rev-vdW-DF2 predicts that the CH3CH2C adsorbate on Ru(10-11) has a shortest C–Ru bond length between adsorbate and surface of 2.12 Å, a max. C-C bond length (adsorbate) of 1.53 Å and a r_max(C–H), adsorbate-internal bonds of 1.11 Å.